At the r2SCAN+rVV10 level, missing O atom near the interface of amorphous HfO2 with amorphous SiO2, atomistic model 2 (5.4 Å into the amorphous HfO2 from interface 1, total charge 0, reaction: among the atoms of the O vacancy + H2, a step that breaks Hf-H, Hf-H, Hf-H and Hf-O and forms Hf-H, Hf-H, Hf-O, Hf-H and Hf-O) (remark: one path at one site in one model; not checked against measurements) shows an energy change from the isolated neutral site and gaseous H2 to the initial state of -1.67 eV and a FS energy referenced to the separated reactants, neutral site and gas-phase H2 of -1.70 eV.
At the HSE06 level, a F–Al defect pair (F(O)–Al(Ge)) in hexagonal germanium dioxide (charge +1, spin 1/2, about C1 symmetry, nucleus: O with 1 Al at 1.68 Å and 1 Ge at 1.73 Å, 2.77 Å from the atom with the most spin) (remark: HSE06, which gave the structure, may spread the hole too far) shows a spin-up minus spin-down p occupation in the atom's PAW sphere of 0.055 electrons.